{"formula": "K2YSbTe4", "sg": "P2/m", "xc": "revPBE0", "calculated band gap [eV]": 2.37}